Simulation summary

At the ωB97M-V/C-PCM//B3LYP-D4 with no outer waters and a literature proton hydration energy level, the aqueous equilibrium C4H8NO4⁺ ⇌ C4H7NO4 + H⁺ (ligand, in any protonation state: iminodiacetate) (remark: the same calculation in ωB97M-V/SMD missed its lab check) shows a −log Ka at 25 °C of -0.3.
According to PBEsol ΔSCF on r²SCAN+rVV10 geometries, a Ru atom (bonded to 7 C, and to 4 Mo of the surface) of intact adsorbed (2,4-dimethylpentadienyl)(ethylcyclopentadienyl)ruthenium on bare Mo(110) (coverage 0.89 per nm²) (remark: its lab check passed, but had no case like this; partly dissociated, with a bond stretched by over 18%; its calibration, in a metal, may not carry over; less sure for a transition metal in a compound) has a Ru 3d5/2 binding energy (referenced to the Fermi level, calibrated to one measured line) of 279.74 eV.
According to ωB97M(2)//PBE0-D3(BJ), the gas-phase reaction BMe2Br → BMe2 + Br (remark: not checked against measurements) has a bond strength as the dissociation enthalpy at T = 298 K of 446.9 kJ/mol.
According to r2SCAN meta-GGA, an O atom (bonded to 2 Ga and 1 Zn; to 3 Ga and 1 Zn without the defect; 3.53 Å from the defect) at interstitial H (charge -1; as a hydroxyl; nearest metals Zn at 2.4 Å, In at 2.7 Å, Ga at 2.7 Å, Zn at 2.7 Å and In at 2.8 Å) in amorphous In-Ga-Zn oxide (In:Ga:Zn = 1:3:2) (remark: such values missed their lab check; a learned potential made the glass; metals trap two of the electrons, and in HSE06 such forms are almost never as stable as charge +1; includes a lasting rearrangement of the glass) has a ¹⁷O C_Q of -3.82 MHz and an EFG asymmetry parameter η of 0.66.
According to detailed balance with unit sticking on rev-vdW-DF2, CH₃CH(CH₃)CH(CH₃)CH₃ adsorbed on Ru/Si-terminated CsCl-type RuSi(110) (remark: this method missed its lab check on binding energies) has a log10 of the rate constant for desorption in s⁻¹ at 200 °C of 10.3, a log10 of the rate constant for desorption in s⁻¹ at 300 °C of 11.3 and a log10 of the rate constant for desorption in s⁻¹ at 400 °C of 12.0.
At the r²SCAN on HSE06 geometries level, a vacant O site adjacent to the H interstitial (Va_O–Hᵢ) in alpha-aluminum oxide (charge 0, spin 1/2, about C1 symmetry, nucleus: Al with 5 O at 1.87 to 2.02 Å, with the most spin) (remark: this charge is never the stable one) shows a ²⁷Al CQ of -5.65 MHz and an integrated spin magnetization in the atom's Voronoi volume of 0.275 electrons.
According to HSE06 ΔSCF on r²SCAN+rVV10 geometries, a C atom (bonded to H and 2 C; one of 2 alike) of intact adsorbed Pt(MeCp)Me3 on bare Si(100), with buckled dimers (p(2×2)) (coverage 0.85 per nm²) (remark: not checked against measurements; partly dissociated, with a bond stretched by over 18%; at best metastable, as a reacted form is lower; less sure, as electrons probably drifted into a level that the hole pulls down) has a core-level C 1s binding-energy shift (relative to C bonded to H, 2 C and Pt in gaseous Pt(MeCp)Me3, 1.42, 1.43 and 2.33 Å from its heavy neighbours) of -1.07 eV.
According to r2SCAN meta-GGA, a Ga atom (neighbours O at 1.80, 1.81 and 1.84 Å; H at 1.70 Å; nearest metal Zn at 3.02 Å; 1.7 Å from the defect) at an O vacancy holding one H (charge -1; as H on metal; the missing O was bonded to 1 In, 1 Ga and 2 Zn; nearest metals Ga at 1.9 Å, Zn at 2.1 Å, In at 2.3 Å, Ga at 2.4 Å and Zn at 2.5 Å) in amorphous InGaZnO₄ quenched at 270 K/ps (remark: such values missed their lab check; a learned potential made the glass; metals trap two of the electrons, and in HSE06 such forms are almost never as stable as charge +1) has a C_Q(⁷¹Ga) of 15.4 MHz and an EFG asymmetry parameter η of 0.85.
At the RPBE-D3//r²SCAN+rVV10 level, SiMe2(NMe2)2 adsorbed on amorphous Si2N2O with 1.7 NH2, 3.4 OH and 3.4 NH per nm² (adsorbed without dissociation, 0.85/nm²) (remark: not checked against measurements; one small patch, and a learned potential made the glass; the surface is metastable, as it has a lower form) shows an adsorption energy (negative if bound) of -0.88 eV.
According to RPBE//rev-vdW-DF2, SiH₂N(CH₃)₂* ⟶ SiHN(CH₃)₂* + H* at the Ni-terminated (100) facet of δ-phase Ni₂Si (lattice constants b < a < c) has a reaction barrier measured from the adsorbed reactant of 0.21 eV.
According to ωB97M-V//ωB97X-D3(BJ), gaseous Ni(C2H4) (name: (ethylene)nickel) has a Ni 3d contribution to the hole orbital after ionisation without geometry relaxation of 86 %, a Ni 4s contribution to the hole orbital after ionisation without geometry relaxation of 12 % and a r_rms of the orbital vacated on vertical ionisation of 0.9 Å.
According to ωB97M-V without VV10//ωB97X-D3(BJ), gaseous SOCl2 (name: thionyl chloride) (remark: not checked against measurements) has a mean static electronic polarizability volume α′ of 8.51 Å^3.
At the scalar-relativistic r²SCAN level, a two-atom system of uncharged Sr and Au in free space (lowest-energy state found, separate α and β spatial orbitals) shows a mean-square total spin ⟨S²⟩ at a distance of 0.35 Å of 3.76, a mean-square total spin ⟨S²⟩ at a distance of 0.4 Å of 3.76, a mean-square total spin ⟨S²⟩ at a distance of 0.45 Å of 3.76, a mean-square total spin ⟨S²⟩ at a distance of 0.5 Å of 3.76, a mean-square total spin ⟨S²⟩ at a distance of 0.6 Å of 3.76 and a mean-square total spin ⟨S²⟩ at a distance of 0.7 Å of 3.75.
According to RPBE on r²SCAN geometries, Ni on Ti's site in Ti5Si3 in P63/mcm (the lowest of the inequivalent sites) (remark: not checked against measurements; a lower electronic state may exist) has a dissolution energy of Ni with elemental bulk Ni and Ti as reference states of 0.87 eV.
At the DFT (PBEsol) level, a P atom occupying an O lattice site (PO) in rock-salt magnesia (net charge -1 e) shows a radial distance R of the 6 nearest Mg atoms from P of 2.25 Å and a longitudinal force constant ΦL(P–Mg) for the 6 Mg atoms nearest to P of 10.4 eV/Å².
At the rev-vdW-DF2 level, the surface reaction NH₃* + Cl* → NH₂* + HCl* on the Al-terminated Al₃Ta(110) surface (remark: this method missed its lab check; a lower minimum lies just before the saddle) shows a reaction barrier referenced to the separately adsorbed reactants of 1.35 eV.
According to rev-vdW-DF2//PBE0-D3(BJ), the gas-phase reaction CH3C(O)NCH2 → CH2NCO + CH3 has an enthalpy of reaction at 298 K of 270.5 kJ/mol.
According to HSE06 hybrid DFT, a Ru atom occupying a Zr lattice site (RuZr) in monoclinic zirconium dioxide (overall spin moment 3 μB when the defect charge is +1, 2 μB when it is 0) (remark: such energies were too low in their lab check) has a vertical transition energy for radiative electron capture, initial charge state +1 of 2.53 eV and a vertical defect-to-conduction-band transition energy, initial charge 0 of 4.20 eV.
According to r²SCAN+rVV10 with spin–orbit coupling, an adatom of F on free-standing monolayer h-BN (remark: depends on the cell's size; such values missed their lab check) has a charge-state transition level (+1/0) referenced to the VBM of -0.49 eV and an ε(+1/0) vs. vacuum of -6.53 eV.
At the HSE06 ΔSCF on r²SCAN+rVV10 geometries level, an O atom (bonded to C and Hf; one of 4 alike) of gaseous tetrakis(tert-butoxo)hafnium (Hf(OtBu)4) (isolated molecule) (remark: its lab check passed, but lacked some of these elements) shows an O 1s ionization potential (IP, relative to vacuum, aligned to one experimental line) of 536.20 eV and an O 1s core-level shift with respect to O bound to 2 H atoms in gaseous H₂O of -3.70 eV.
According to ωB97M(2)//PBE0-D3(BJ), the gas-phase reaction InH2(NEtMe) → InH2(NHMe) + C2H4 (remark: not checked against measurements) has an enthalpy of reaction at 298 K of 81.2 kJ/mol.
At the HSE06 on r²SCAN geometries level, an O atom (neighbours Zn at 2.04 Å (which has 5 O), In at 2.06 Å (4 O), In at 2.09 Å (6 O); 2.65 Å from the defect) at an O vacancy (charge +1; the missing O was bonded to 1 In, 1 Ga and 2 Zn; nearest metals Ga at 1.8 Å, In at 2.0 Å, Zn at 2.6 Å, Zn at 2.8 Å and Zn at 2.9 Å) in amorphous indium gallium zinc oxide with an atomic ratio of In:Ga:Zn = 3:1:2 (remark: not checked against measurements; a learned potential made the glass; the structure isn't a minimum in HSE06; this form is never the stable one in HSE06) shows a ¹⁷O Fermi contact term of -65.0 MHz, a smallest-magnitude principal value of the ¹⁷O hyperfine tensor of -44.0 MHz, a principal value of A(¹⁷O) with the second-largest magnitude of -45.0 MHz and a largest-magnitude principal value of the ¹⁷O hyperfine tensor of -106 MHz.
According to B3LYP-D4/C-PCM with 12 explicit outer waters, aqueous-phase [In(HO₂)(H₂O)₅]2+ (octahedral, singlet, ligand bound by 1 O, protonated at O; ligand, in any protonation state: peroxide) has an average distance between In and the ligand's coordinating O of 2.126 Å, a mean In–O(H2O) bond length of 2.221 Å, a number of solute–outer water hydrogen bonds with the solute as donor of 10 and a count of accepted hydrogen bonds from outer-sphere water of 3.
At the r²SCAN+rVV10 level, a C atom (bonded to 3 H and N; one of 6 alike) of intact adsorbed SiH(NMe2)3 on Ir(111) surface with a 1/4 ML (2×2) oxygen overlayer in fcc hollow sites (0.98 nm⁻² coverage) (remark: at best metastable, as a reacted form is lower) shows a shortest C–H bond of 1.09 Å, a longest C–H bond length of 1.10 Å, a bond length d(C-N) of 1.45 Å and a vertical position with respect to the top non-H surface atom prior to adsorption of 2.2 Å.